ZrZn₃ (Pm3̄m), in the ZrHg₃ lattice / PBEsol / bulk modulus K 24 GPa
cubic perovskite strontium hafnate / PBE / bulk modulus K 164 GPa
Ag5CuBi2 (Pmm2) / PET-MAD-S 1.6 (machine-learned potential) / bulk modulus K 76 GPa
TiTaMo₂ (Imm2) / EAM (force field) / bulk modulus K 191 GPa
Cd₂BiAsTe₆ (P31m) / MACE-MPA-0 (machine-learned potential) / bulk modulus K 24 GPa
zirconium monosilicide (Fm3̄m), in the ZrAs lattice / PBE / bulk modulus K 98 GPa
Mg₂CdCaS₄ (Cm) / PET-MAD-S 1.6 (machine-learned potential) / bulk modulus K 53 GPa
MoCrBi₄ (C2) / PET-OMat-S (machine-learned potential) / bulk modulus K 56 GPa